First-principles data

Calculations on Ba<sub>3</sub>Cu<sub>11</sub> intermetallic (Immm) (face: (1 0 0)) with a learned potential, on slabs that it relaxed and DFT didn't yield a mean surface energy of the equilibrium shape, from slabs that a learned potential relaxed and DFT didn't of 0.92 J/m², a share of the equilibrium shape on its main form of face, from slabs that a learned potential relaxed and DFT didn't of 45 %, a flatness of the equilibrium shape, from slabs that a learned potential relaxed and DFT didn't of 1.049, an elongation of the equilibrium shape, from slabs that a learned potential relaxed and DFT didn't of 1.04, a sphericity of the equilibrium shape, from slabs that a learned potential relaxed and DFT didn't of 0.96 and a share of the equilibrium shape on {100}, from slabs that a learned potential relaxed and DFT didn't of 3 %.

With a learned potential, on slabs that it relaxed and DFT didn't, we obtain for Hf<sub>2</sub>CBi (P6<sub>3</sub>/mmc) a mean surface energy of the equilibrium shape, from slabs that a learned potential relaxed and DFT didn't of 1.50 J/m², a share of the equilibrium shape on its main form of face, from slabs that a learned potential relaxed and DFT didn't of 39 %, a flatness of the equilibrium shape, from slabs that a learned potential relaxed and DFT didn't of 1.362, an elongation of the equilibrium shape, from slabs that a learned potential relaxed and DFT didn't of 1 and a sphericity of the equilibrium shape, from slabs that a learned potential relaxed and DFT didn't of 0.93.

Calculations on V<sub>2</sub>AlB<sub>6</sub> (vanadium aluminum boride) (P6/mmm) with a learned potential, on slabs that it relaxed and DFT didn't yield a mean surface energy of the equilibrium shape, from slabs that a learned potential relaxed and DFT didn't of 2.33 J/m², a share of the equilibrium shape on its main form of face, from slabs that a learned potential relaxed and DFT didn't of 50 %, a flatness of the equilibrium shape, from slabs that a learned potential relaxed and DFT didn't of 1.759, an elongation of the equilibrium shape, from slabs that a learned potential relaxed and DFT didn't of 1 and a sphericity of the equilibrium shape, from slabs that a learned potential relaxed and DFT didn't of 0.89.

With a learned potential, on slabs that it relaxed and DFT didn't, we obtain for MnNi3Ga (C2/c) (face: (1 5 -1)) a mean surface energy of the equilibrium shape, from slabs that a learned potential relaxed and DFT didn't of 2.06 J/m², a share of the equilibrium shape on its main form of face, from slabs that a learned potential relaxed and DFT didn't of 26 %, a flatness of the equilibrium shape, from slabs that a learned potential relaxed and DFT didn't of 1.01, an elongation of the equilibrium shape, from slabs that a learned potential relaxed and DFT didn't of 1.004, a sphericity of the equilibrium shape, from slabs that a learned potential relaxed and DFT didn't of 0.95 and a share of the equilibrium shape on {15−1}, from slabs that a learned potential relaxed and DFT didn't of 26 %.

Calculations on SbTe3 (P4/mmm) with a learned potential, on slabs that it relaxed and DFT didn't yield a mean surface energy of the equilibrium shape, from slabs that a learned potential relaxed and DFT didn't of 0.29 J/m², a share of the equilibrium shape on its main form of face, from slabs that a learned potential relaxed and DFT didn't of 73 %, a flatness of the equilibrium shape, from slabs that a learned potential relaxed and DFT didn't of 1.04, an elongation of the equilibrium shape, from slabs that a learned potential relaxed and DFT didn't of 1 and a sphericity of the equilibrium shape, from slabs that a learned potential relaxed and DFT didn't of 0.92.

Calculations on Ca<sub>2</sub>CrNbO<sub>6</sub> (calcium chromium niobium oxide) (P2<sub>1</sub>/c) with a learned potential, on slabs that it relaxed and DFT didn't yield a mean surface energy of the equilibrium shape, from slabs that a learned potential relaxed and DFT didn't of 1.63 J/m², a share of the equilibrium shape on its main form of face, from slabs that a learned potential relaxed and DFT didn't of 21 %, a flatness of the equilibrium shape, from slabs that a learned potential relaxed and DFT didn't of 1.02, an elongation of the equilibrium shape, from slabs that a learned potential relaxed and DFT didn't of 1 and a sphericity of the equilibrium shape, from slabs that a learned potential relaxed and DFT didn't of 0.947.

Calculations on Na2Ti2Sb2O (I4/mmm) with a learned potential, on slabs that it relaxed and DFT didn't yield a mean surface energy of the equilibrium shape, from slabs that a learned potential relaxed and DFT didn't of 0.557 J/m², a share of the equilibrium shape on its main form of face, from slabs that a learned potential relaxed and DFT didn't of 55 %, a flatness of the equilibrium shape, from slabs that a learned potential relaxed and DFT didn't of 2.71, an elongation of the equilibrium shape, from slabs that a learned potential relaxed and DFT didn't of 1 and a sphericity of the equilibrium shape, from slabs that a learned potential relaxed and DFT didn't of 0.79.

With a learned potential, on slabs that it relaxed and DFT didn't, we obtain for NaBa<sub>4</sub>Sb<sub>3</sub>O<sub>12</sub> (Im-3m) a mean surface energy of the equilibrium shape, from slabs that a learned potential relaxed and DFT didn't of 1.40 J/m², a share of the equilibrium shape on its main form of face, from slabs that a learned potential relaxed and DFT didn't of 36 %, a flatness of the equilibrium shape, from slabs that a learned potential relaxed and DFT didn't of 1, an elongation of the equilibrium shape, from slabs that a learned potential relaxed and DFT didn't of 1 and a sphericity of the equilibrium shape, from slabs that a learned potential relaxed and DFT didn't of 0.976.